DFT results

the first transition state in the aqueous cleavage of the Si-C bond of Si(OH)3-CH2SiH3 (a cluster model of SiC or SiCO) by acid hydrolysis with H3O⁺ (2 further explicit waters, etchant at 1 mol/L, dissociative path; at this point: H transfer) was studied in ωB97M-V/SMD//B3LYP-D4, where its Si-C Wiberg bond order (bond to the leaving group) equals 0.54, its charge of the central Si in Knizia's intrinsic atomic orbital scheme equals 1.91 e and its q$_{IAO}$(leaving C) equals -1.14 e.